First-principles data

BaPtHg (space group P4/nmm) | r2SCAN meta-GGA | volume 27.7 Å3/atom
NaInGeO4 (space group Pnma) | r2SCAN+rVV10 | volume 12.6 Å3/atom
gallium monoiodide (space group Fm-3m) | r2SCAN+rVV10 | volume 34.4 Å3/atom
IrB (space group Cmcm) | r2SCAN meta-GGA | volume 10.3 Å3/atom